First-principles data

Ge4Se3S, sheet by WC (remark: doubtful: it includes the strain energy of another functional's geometry) → ΔE_mix vs. isostructural 2D GeSe and 2D GeS 5.821 meV atom⁻¹